Calculated properties

lithium antimonate (Pnna, #52) by HSE06 -> computed smallest valence-to-conduction band separation at the same k-point 4.28 eV, computed band gap in the presence of spin-orbit coupling 4.29 eV